Computed values

Calculations on monoclinic SrFePuN3 (P21/m, #11) with r2SCAN shifted to the HSE06 gap yield a calculated offset of the absorption onset above the band gap of 0.06 eV, an energy at which direct absorption first reaches 10 per micrometre of 2.18 eV, a linear absorption coefficient (direct transitions, 589 nm) of 8.8 per μm and a maximum theoretical PV efficiency for a 0.5-micrometer-thick absorber (direct absorption only) of 20.9 %.
Calculations on tetragonal ThSbNSe2 (P4/nmm, #129) with r2SCAN+rVV10 yield a calculated band gap including spin-orbit coupling of 0.06 eV.